Calculated properties

PET-OMat-S+D3(BJ) (machine-learned potential) predicts that AlInP2 in P-4m2, #115 (+2.4% [001] uniaxial strain, lateral dimensions fixed) has an E(ε) − E(0) of 4.360 meV/atom and a σ_uniaxial (tensile > 0) of 2.538 GPa. PET-OMat-S (machine-learned potential) predicts that perovskite AlCTi3 has a heat of formation of -0.62 eV/atom. r2SCAN meta-GGA predicts that AlInO6Sc2 in R3, #146 (at 2 GPa) has a wavenumber of the lowest-lying optical phonon at the Brillouin zone centre (negative if imaginary) of 173.9 1/cm, a mean high-frequency relative permittivity of 4.085, a long-wavelength index of refraction (isotropic average) of 2.021 and an optical anisotropy Δn (ne − no) of -0.055. DFT (PBE) gives Ge5Si3 in P3m1, #156 a wavenumber of the lowest-lying optical phonon at the Brillouin zone centre (negative if imaginary) of 56.41 1/cm. rev-vdW-DF2 gives SnGeSb4Te8 in P2/m a lattice parameter along the a axis of 7.520 angstrom, a cell length b of 4.326 angstrom, a lattice parameter c of 13.95 angstrom, a crystal density of 6.318 g/cc, a ⟨dNN⟩ of 3.032 angstrom and a lattice angle β of the conventional cell of 100.3 °. HSE06 hybrid DFT gives C in Fd-3m (+1% biaxial strain in the (001) plane, other dimensions held) a computed energy gap of 5.04 eV. In the lab, C (diamond, Fd-3m) shows a band gap of 5.45 eV (undoped). PBE+rVV10L gives Ga3InTe4 in P3m1, #156 (remark: doubtful: the gap is so narrow that the bands may be inverted) a direction-averaged hole mass mh (harmonic mean) of 0.104 m0. PBE+D3(BJ) predicts that AgO2P in P4mm, #99 has a mean atomic volume of 12.2 Å³/atom. MEAM (force field) predicts that MnFe2CoNi8 in C2/m (-1% uniaxial strain along [100]) has a mean atomic volume of 11.2 Å³/atom. DFT-LDA predicts that Ag4HgRh2Si in R3m, #160 has a heat of formation of 0.00 eV/atom. DFT (PBEsol) predicts that C2MoTa in P-3m1, #164 has a crystal density of 11.49 g/cc, a ⟨dNN⟩ of 2.216 angstrom, a lattice parameter along the a axis of 2.975 angstrom, a lattice parameter c of 5.677 angstrom and an average nearest-neighbor distance at the 6-coordinate Ta site of 2.253 angstrom. DFT (PBEsol) predicts that CoNi in P4/mmm has a total magnetic moment per atom of 1.11 μB/atom. When Co0.5Ni0.5 (alloy, fcc, Fm-3m) is measured, the saturation moment per atom is 1.173 μB (298 K). HSE03 predicts that Ba2O6TiZr in Fm-3m, #225 (biaxially strained by +2% in the (001) plane) has a computed lowest direct bandgap of 3.511 eV. PET-OMat-S (machine-learned potential) predicts that Fe3Pt3PdNi5 in Pm (+1.5% uniaxial strain along [100], other dimensions held) has an E(ε) − E(0) of 2.635 meV/atom and a σ_uniaxial (tensile > 0) of 4.310 GPa. r2SCAN meta-GGA predicts that Pb2ZrSnO6 in R3m has a computed lowest direct bandgap of 3.482 eV. DFT-LDA gives CrV in Pm-3m, #221 a near-Fermi-level density of states (DOS, window half-width ≈ 0.2 eV) of 0.813 states/eV per atom and a ⟨vF⟩ of 5.158 10⁵ m/s.